Computed values

## RhFeMnSi (#216)
PET-OMat-S (machine-learned potential) results
remark: doubtful: the cell and its end members may not have kept one structure
energy of mixing from MnFe2Si and MnRh2Si in the Fm-3m structure: 35.08 meV/atom

## Mn4Fe7RhSi4 (P-43m)
DFT-r2SCAN results
remark: doubtful: it includes the strain energy of another functional's geometry
energy of mixing from MnFe2Si and MnRh2Si in the Fm-3m structure: 13.76 meV/atom